First-principles data

the reaction Ir(MeCp)(chd)* + O* → Ir(cyclo[C(CH2)CHCHCHCH])(chd)* + OH* on Ir(100), chd: 1,3-cyclohexadiene; rev-vdW-DF2 (remark: this method missed its lab check; an adsorbate's ring lies on the surface, and has nearly left its metal); Ea relative to separately adsorbed reactants: 0.93 eV
amorphous In-Zn oxide (In:Zn = 1:2), O atom (bonded to 1 In and 3 Zn; 2.61 Å from the defect) at an O vacancy holding one H (charge +1; as H on metal; the missing O was bonded to 1 In and 3 Zn; nearest metals Zn at 1.9 Å, Zn at 2.0 Å, In at 2.3 Å, Zn at 2.6 Å and Zn at 3.4 Å); r²SCAN (remark: not checked against measurements; a learned potential made the glass; without the cell's charged background, about 0.2 eV higher per unit of positive charge; with the core hole its sign may differ); initial-state oxygen 1s core-electron binding energy minus its mean value in the film without defects: 0.12 eV; O 1s BE shift (initial state only, same atom, defective minus pristine): 0.12 eV
Ge4Se3S (P-1), Ca on Ge's site, an ordered alloy, on the 2i site with 1 S + 2 Se neighbours at a mean 2.53 Å; r²SCAN+rVV10 with HSE06 band edges; only stable charge state q: 0.00 e
aqueous cleavage of the Si-H bond of Si-H on the dimer of a nine-atom cage cut from Si(100) and capped with H (a cluster model of silicon) by F⁻ with NH4⁺, 3 extra explicit H2O, preassociated etchant at 1 mol/L, alternative to the lowest path found, direct route, no adduct; LC-ωPBE-D3(BJ)/SMD//B3LYP-D4 (remark: this method missed its lab check); ΔG‡ at 25 °C (maximum rise in G from the reactants or any prior minimum): 136.4 kJ/mol